According to RPBE, the W2N (fcc metal with ordered N in half of its octahedral holes)(001) / hcp Ru(0001) junction (from bottom to top, interface supercell of 5:15 surface cells, strain no more than 1.8%, close-packed rows 4° off those of the crystal before) (remark: the same calculation in r2SCAN missed its lab check; an idealized interface) has a Wad (Ru on W2N) of 3.37 J/m^2.